aqueous-phase hydrolysis of the Si-O linkage by water in the SiF$_{3}$-OSi(OH)$_{3}$ cluster representing SiO$_{2}$, 2 additional explicit water molecules, pure water, associative mechanism; ωB97M-V/C-PCM//B3LYP-D4 (remark: this method missed its lab check); Gibbs energy of the third intermediate relative to the separated reactants (adduct, 25 °C): 27.9 kJ/mol; Gibbs energy of the fourth transition state relative to the separated reactants (Si-O breaks, 25 °C): 35.8 kJ/mol; Gibbs energy of the product complex relative to the separated reactants (25 °C): 22.8 kJ/mol
formation of [Ge(C$_{6}$H$_{5}$O$_{3}$)(OH)$_{5}$]²⁻ from [Ge(OH)$_{6}$]²⁻ and C$_{6}$H$_{6}$O$_{3}$ in aqueous solution with release of H$_{2}$O, ligand, in any protonation state: maltolate; ωB97M-V/SMD//B3LYP-D4 with no outer waters (remark: not checked against measurements, and ωB97M-V/SMD's mean absolute error on binding constants is 9.3 log units); log10 of the equilibrium constant at 25 °C: 2.0; standard Gibbs energy of reaction at 25 °C: -11.2 kJ/mol
hydroxylated α-cristobalite SiO$_{2}$(101) with 4.9 single silanols per nm², reaction O-Ni(acac)* + H2O → O-Ni(OH)* + Hacac (co-reactant's ligand exchange; following O-H* + Ni(acac)2 → O-Ni(acac)* + Hacac; the grafted Ni is bonded to one O and one OH of the surface), 1.63 nm² surface cell; rev-vdW-DF2//r2SCAN+rVV10 (remark: r2SCAN+rVV10 missed its lab check on barriers; the saddle may be that of another motion); activation barrier (from the adsorbed state): 1.64 eV; transition-state energy (relative to the separated reactants): 0.99 eV; overall barrier (largest rise from any state to a later one, desorption included): 2.05 eV
3C-gallium phosphide, P-on-Ga antisite defect, charge +1, Td symmetry, local vibrational mode: the highest of 2, mostly of atoms other than the defect's P, in a phonon gap; RPBE at r2SCAN's lattice (remark: its lab check passed, but had no case like this; the cell may be too small); harmonic wavenumber (64-site cell, one k-point): 282 cm-1
bare GaAs(110), Co atom (bonded to 7 C, and to Ga of the surface) of intact adsorbed CoCp(CO)2, coverage 0.74 per nm²; r2SCAN ΔSCF on r2SCAN+rVV10 geometries (remark: not checked against measurements; less sure, as electrons probably drifted into a level that the hole pulls down; less sure for a transition metal in a compound); core-level Co 2p3/2 binding-energy shift (relative to Co bonded to 7 C in gaseous CoCp(CO)2): -0.51 eV; final-state (screening) part of the Co 2p3/2 shift (relative to Co bonded to 7 C in gaseous CoCp(CO)2): -2.22 eV
amorphous indium-zinc oxide (2:1 In:Zn), O atom (bonded to 2 In and 2 Zn; 3.50 Å from the defect) at an O vacancy (charge 0; the missing O was bonded to 1 In and 3 Zn; nearest metals Zn at 1.9 Å, In at 2.2 Å, Zn at 2.3 Å, Zn at 2.3 Å and In at 3.3 Å); HSE06 on r2SCAN geometries (remark: such values missed their lab check; a learned potential made the glass; includes a lasting rearrangement of the glass); quadrupole coupling C_Q of ¹⁷O: 2.30 MHz
Sr/Ge co-substituted GaN in the layered hexagonal phase, kept flat, with cation-site fractions of 4.17% and 4.17%, respectively, stress-free, Ga$_{44}$Sr$_{2}$Ge$_{2}$N$_{48}$ SQS supercell, one configuration; LDA (remark: not checked against measurements); lattice constant a: 3.319 Å; lattice constant c: 4.667 Å
dissociation of adsorbed CH$_{3}$N(CH$_{3}$)CH$_{2}$CH$_{2}$NCH$_{3}$ into CH$_{3}$N(CH$_{3}$)CH$_{2}$CHNCH$_{3}$* and H* on Al-terminated Ni$_{2}$Al$_{3}$(10$\bar{1}$1); RPBE//rev-vdW-DF2; activation barrier from the adsorbed reactant: 1.42 eV
amorphous In-Ga-Zn oxide (In:Ga:Zn = 5:1:3), Zn atom (bonded to 5 O; 3.63 Å from the defect) at an O vacancy (charge 0; the missing O was bonded to 1 In, 1 Ga and 1 Zn; nearest metals Ga at 1.4 Å, Zn at 1.6 Å, In at 2.1 Å, Zn at 3.3 Å and Zn at 3.4 Å); HSE06 on r2SCAN geometries (remark: such values missed their lab check; a learned potential made the glass); quadrupole coupling C_Q of ⁶⁷Zn: 22.6 MHz
aqueous-phase scission of the molybdenum–oxygen bond in MoO$_{2}$(OH)-OMoO$_{2}$OH (a molecular model for MoO$_{3}$) by the HF$_{2}$⁻ ion, 1 further explicit water, etchant at 1 M, pathway in which the metal is attacked first by the new group; r2SCAN-D4/SMD//B3LYP-D4 (remark: this method missed its lab check; includes the metal's uptake of water; the metal may hold too few waters; with so few waters the separated reactants lie too high, so the etchant seems too reactive; forms with a further bridge, which can be much lower, were left out); Gibbs energy of the reactant complex relative to the separated reactants (25 °C): -27.7 kJ/mol; Gibbs energy of the first transition state relative to the separated reactants (Mo-F forms and H transfer, 25 °C): -14.4 kJ/mol; Gibbs energy of the first intermediate relative to the separated reactants (with the bond whole and a new group other than water on the metal, 25 °C): -47.5 kJ/mol; Gibbs energy of the second transition state relative to the separated reactants (Mo-F forms and H transfer, 25 °C): -41.2 kJ/mol; Gibbs energy of the second intermediate relative to the separated reactants (with the bond whole and a new group other than water on the metal, 25 °C): -57.5 kJ/mol; Gibbs energy of the third transition state relative to the separated reactants (Mo-O breaks and H transfer, 25 °C): -34.1 kJ/mol
cubic yttrium oxide, Fe-on-Y substitution, Y site surrounded by 6 O atoms averaging 2.28 Å away, m$_{tot}$(q = +2) = 3 μB, m$_{tot}$(q = +1) = 4 μB; HSE; mass-weighted displacement ΔQ between the charge states (+2/+1): 2.54 amu^½ Å; largest displacement of an atom between the charge states (+2/+1): 0.34 Å
monoclinic hafnium oxide, La-W pair ($\mathrm{La_{Hf}}$–$\mathrm{W_{Hf}}$), charge +2, spin 1/2, about C1 symmetry, nucleus: O with 3 Hf at 2.04 to 2.14 Å, 2.83 Å from the atom with the most spin; r2SCAN on HSE06 geometries (remark: the sign means little, as η is near 1); quadrupole coupling eQVzz/h of ¹⁷O: 0.51 MHz
cleavage reaction H$_{2}$O$_{2}$(a) → 2 OH(a) on the N(CH$_{3}$)$_{2}$-covered Mo(110) facet (4.5 N(CH$_{3}$)$_{2}$ per square nanometre), surface cell area 1.12 nm²; harmonic transition-state theory on RPBE//rev-vdW-DF2 (remark: the layer rearranges into a higher form than its reference, and a lower one may exist; only an estimate, as no saddle converged; the reactant is unbound in this method, so this means little); log10 of the forward rate constant in s⁻¹ (200 °C): 12.1; log10 of the forward rate constant in s⁻¹ (300 °C): 12.2; log10 of the forward rate constant in s⁻¹ (400 °C): 12.3
rutile titanium dioxide (P4$_{2}$/mnm), Mg-vacancy pair ($\mathrm{Mg_{Ti}}$–$\mathrm{v_{O}}$), charge -1, spin 1/2, about C1 symmetry, nucleus: Ti with 6 O at 1.97 to 2.05 Å, with the most spin; DD-PBE0 on HSE06 geometries (remark: hardly checked against measurements for such a metal; much of the isotropic part may be the PAW potential's error; the orbital term is left out, and may be large); isotropic ⁴⁷Ti hyperfine coupling a: 22.4 MHz
(01$\bar{1}$2) surface of InF$_{3}$, ligand transfer F* + SiCl4 → Cl* + SiFCl3, which hands Cl to a top In atom (originally bonded to 6 F; already with 2 Cl in place of as many F), 1.17 nm² surface cell; HSE06-D3(BJ)//r2SCAN+rVV10 (remark: not checked against measurements; a state may be metastable); reaction energy (from the separated reactants to the separated products, in the surface's lowest form found): -0.47 eV
PtAl (P213), free-standing 0.73 nm thick (100) film, 6 atomic layers, both faces Al/Pt-terminated and cut 0.92 Å above the next Al/Pt layer, with 4.2 F atoms/nm² adsorbed in an ordered layer on the top face; RPBE on rescaled r2SCAN geometries; density of states at the Fermi level (per atom of the conductor): 0.269 states/(eV atom)
2H-stacked MoS$_{2}$ (P63/mmc) in which arsenic substitutes for 1.56% of the sulfur atoms (impurity density 5.8×10²⁰ cm⁻³), ordered uncharged dopants in a bulk layered crystal, r2SCAN+rVV10-optimized lattice of the undoped material, spin-orbit effects ignored; r2SCAN on r2SCAN+rVV10 geometries (remark: the same calculation in HSE06 missed its lab check); optical effective mass of the holes: 0.887 m_e; unscreened plasma energy: 0.946 eV
interstitial O near the interface of HfO2 on GaN(0001), 1.0 Å into the amorphous HfO2 from interface 1, the Ga face, (0001), of GaN against HfO2, bonded to 2 Ga + 1 N at charge +2, bonded to 1 Ga + 2 Hf at charge -2; HSE (remark: one site in one model; its depth differs with its charge; this method missed its lab check); isotropic N-14 hyperfine coupling of the atom with the most spin (charge state +1): 34.7 MHz
W(110) surface with a 1/2 ML (2×1) oxygen overlayer in threefold sites, N atom (in C6H18N3Ti; bonded to 2 C and Ti, and to W of the surface) of the adsorbed product of the step Ti(NMe2)4 → Ti(NMe2)3* + NMe2*, adsorbed at a surface density of 0.88 × 10¹⁴ per cm²; RPBE ΔSCF on r2SCAN+rVV10 geometries (remark: its lab check passed, but had no case like this; the product may have lower forms); core-level N 1s binding energy (from the Fermi level, calibrated to one measured line): 398.31 eV
w-aluminum nitride, B-N pair ($\mathrm{B_{Al}}$–$\mathrm{N_{i}}$), charge q = +1, electron spin 1, symmetry ≈ Cs; PBEsol on HSE06 geometries (remark: the ground state is unsure); net spin on all the Al atoms: 0.15 electrons; net spin on all the B atoms: 0.06 electrons; net spin on all the N atoms: 1.79 electrons
GeS$_{2}$ glass, one Kr atom, lowest-energy interstitial site of one cell, centre 3.19 Å from the nearest pristine host atom, shortest contact with the host Kr···Ge 3.41 Å, static configuration; r2SCAN+rVV10 (remark: a learned potential made the glass); Bader charge of Kr: -0.01 e; largest displacement of an atom of the glass: 0.25 Å; strain energy of the glass: 0.05 eV
reaction Sc(Me-amd)3* → Sc(Me-amd)2* + Me-amd* on Al/Sc-terminated Al3Sc(111) precovered with 2.0 Me-amd per nm², 2.03 nm² cell, Me-amd: N,N'-dimethylacetamidinate; harmonic transition-state theory on optB88-vdW//rev-vdW-DF2 (remark: the same calculation in rev-vdW-DF2 missed its lab check on clean surfaces' barriers; the layer rearranges into a higher form than its reference, and a lower one may exist; may be too fast, as any rise to the separated fragments isn't counted); log10 of the forward rate constant in s⁻¹ (200 °C): -1.3; log10 of the forward rate constant in s⁻¹ (300 °C): 0.4; log10 of the forward rate constant in s⁻¹ (400 °C): 1.6
ZrSSe-on-HfSe$_{2}$ heterobilayer at a fractional upper-layer shift of 7/12 of the long unit-cell diagonal from the AbC CaB registry, ZrSSe ordered Se-Zr-S bottom to top, ABC notation read from the bottom, anion planes capitalized, common strained lattice, AbC AbC reached at 1/3; r2SCAN+rVV10 (remark: not checked against measurements); energy relative to AbC AbC stacking: 28.23 meV per unit cell; interlayer spacing between the facing atomic planes: 3.283 Å; electrostatic potential step (vacuum above minus below): 51.4 mV
bare Ta(110) following oxygen adsorption, 3.3 × 10¹⁴ cm⁻² O added, 0.92 nm² surface cell; r2SCAN+rVV10; mean Bader charge before the modification (surface Ta bonded to 1 O of the added atoms): -0.12 e; mean Bader charge after the modification (surface Ta bonded to 1 O of the added atoms): 0.28 e; mean length of the intact back bonds to Ta before the modification (surface Ta bonded to 1 O of the added atoms): 2.825 Å; mean length of the intact back bonds to Ta after the modification (surface Ta bonded to 1 O of the added atoms): 2.850 Å
elementary step H$_{2}$O* + Cl* ⟶ HCl* + OH* on Cl-precovered Rh(211) at 5.6 Cl per nm², surface cell area 1.07 nm²; rev-vdW-DF2; O-H distance in the transition state (breaking bond): 2.39 Å; H-Cl distance in the transition state (forming bond): 1.32 Å; magnitude of the transition state's imaginary frequency (rigid slab): 274 cm-1; net Bader charge on the adsorbate in the transition state: -0.31 e; zero-point correction to the forward barrier: -0.10 eV
hafnon (hafnium silicate), P-P pair ($\mathrm{P_{Si}}$–$\mathrm{P_{Si}}$), charge +1, spin 1/2, about C1 symmetry, nucleus: O with 1 P at 1.68 Å and 2 Hf at 2.11 to 2.19 Å, 1.68 Å from the atom with the most spin; r2SCAN on HSE06 geometries (remark: this charge is never the stable one); quadrupole coupling eQVzz/h of ¹⁷O: -4.11 MHz; net spin on the atom (in its Voronoi cell): 0.169 electrons
wurtzite AlN with Mg on 16.7% of the cation sites and Zr on 16.7% of the cation sites, (0001) film at -3% biaxial strain, one quasi-random Al32Mg8Zr8N48 cell, lowest unconstrained path found for polarization reversal in 48 formula units; r2SCAN+rVV10 (remark: not checked against measurements); switching barrier: 67.4 meV per formula unit
amorphous Al$_{2}$O$_{3}$ surface at a coverage of 7.2 F atoms per nm², N atom (bonded to 2 C and Si, and to Al of the surface; N-C 1.49 Å, N-Si 1.79 Å, N-surface Al 2.22 Å) of intact adsorbed SiMe2(NMe2)2, adsorbed at a surface density of 0.90 × 10¹⁴ per cm²; r2SCAN on r2SCAN+rVV10 geometries (remark: one small patch, and a learned potential made the glass; the surface is metastable, as it has a lower form); Bader charge of N (ground state): -1.54 e; Bader charge of N (with the core hole, counting its charge): -1.34 e; adsorbate's gain of Bader electrons with the core hole (which overstates the charge transfer): 0.11
unpassivated germanium (100) in the p(2×2) tilted-dimer structure, Co atom (bonded to 7 C, and to Ge of the surface) of intact adsorbed CoCp(CO)2, adsorbed at a surface density of 0.78 × 10¹⁴ per cm²; r2SCAN ΔSCF on r2SCAN+rVV10 geometries (remark: its lab check passed, but had no case like this; its calibration, in a metal, may not carry over; less sure, as electrons probably drifted into a level that the hole pulls down; less sure for a transition metal in a compound); core-level Co 2p3/2 binding energy (from the vacuum level of the adsorbate-free surface, calibrated to one measured line): 786.08 eV
pristine Cu(110) surface, etch step CH3F(g) → CH3 (on 2 Cu) + F (on 2 Cu) (CH3F breaking its C-F bond), 1.08 nm² surface cell; r2SCAN+rVV10; zero-point correction to the adsorption energy before reaction: 0.03 eV; zero-point correction to the reaction energy (from the separated reactants to the product): -0.08 eV
amorphous indium-gallium oxide (1:2 In:Ga), O atom (bonded to 1 In and 3 Ga at 1.92 to 2.23 Å), defect-free, melt-quenched sample 8; r2SCAN with semicore states (remark: such values missed their lab check; a learned potential made the glass); quadrupole coupling C_Q of ¹⁷O: -2.06 MHz
HfO$_{2}$($\bar{1}$11) (monoclinic, fluorinated surface, 18.3 F/nm²), reaction Hf(PEt3)* + PEt3(g) → Hf(PEt3)2* at a top Hf atom (originally bonded to 6 F; already out on the surface, 6.3 Å from its lattice site), rebuilt surface structure, A$_{cell}$ = 1.31 nm²; HSE06-D3(BJ)//r2SCAN+rVV10 (remark: not checked against measurements; crowded by its periodic images; the surface has many rebuilt forms, and lower ones may exist; the surface is metastable, as it has a lower form); reaction energy of the ligand's uptake: -1.72 eV